crystal; symmetry; case; method; remark; result
trigonal CHo2N2O2; #164; at 5 GPa; HSE06; doubtful: the cells may be in different spin or electronic states, so their differences needn't come from the stated change; "harmonic average of the effective mass of holes over crystal directions 2.913 m₀; largest atomic spin magnetic moment 3.940 μ_B"
tetragonal O6PbSrTi2; #123; at 2 GPa; r2SCAN; doubtful; harmonic average of the effective mass of holes over crystal directions 1.396 m₀
table salt (NaCl); -; +1.5% biaxial strain in the (110) plane; r2SCAN; -; "harmonic average of the effective mass of holes over crystal directions 1.400 m₀; total energy per atom referenced to zero strain 0.614 meV atom⁻¹; average in-plane normal stress (+ tensile, − compressive) 0.554 GPa"
orthorhombic C4H5NO3; #19; at 3 GPa; MS1; doubtful; harmonic average of the effective mass of holes over crystal directions 6.744 m₀
trigonal AlO8RbSe2; #164; -; mBJ; doubtful; harmonic average of the effective mass of holes over crystal directions 2.788 m₀
monoclinic C6H4BCl3N2S; #12; -; HSE06+D3(BJ); doubtful; harmonic average of the effective mass of holes over crystal directions 2.443 m₀
orthorhombic NbRb3Se3Te; #36; Cm order with 40% unlike pairs; MGGAC; -; harmonic average of the effective mass of holes over crystal directions 1.459 m₀
triclinic C11H13ClN2O; #2; +1.5% uniaxial strain along [100]; rVV10; doubtful; harmonic average of the effective mass of holes over crystal directions 3.807 m₀